Simulation summary

amorphous SiO2 with 4.1 × 10¹⁴ F atoms/cm², etch step (*O)2SiF2 + HF(g) + NH3(g) → (*O)SiF3 + *OH + NH3(g) (HF breaking the Si-O back bond, with NH3 as the proton's relay), fourfold-coordinated Si, initially 1.56/1.58 Å from its F neighbors and 1.60/1.61 Å from its O neighbors, 1.61 Å bond dissociates, 1.45 nm² simulation cell | HSE06-D3(BJ)//r²SCAN+rVV10 (remark: not checked against measurements; a lower adsorbed state, with the proton already passed, may exist; one patch of a glass that a learned potential made; one site of one small amorphous model; the surface is metastable, as it has a lower form) | coadsorption energy E_coads of both reactant molecules (negative = bound): -1.21 eV
mono-H-terminated Si(100)-(2×1) (one H bonded to each dimer atom), etch step (*Si)2(*SiH)SiF + HF(g) + NH3(g) → (*Si)(*SiH)SiF2 + *SiH + NH3(g) (HF breaking the Si-Si back bond, with NH3 as the proton's relay), lateral cell area of 1.18 nm² | rev-vdW-DF2//r²SCAN+rVV10 (remark: not checked against measurements) | coadsorption energy of the two molecules before reaction (negative = bound): -0.97 eV | net reaction energy including product desorption, relative to the separated reactants: -0.74 eV | reaction energy to the adsorbed products, referenced to the separated reactants, excluding desorption: -0.98 eV | energy change on desorption of the gaseous product: 0.25 eV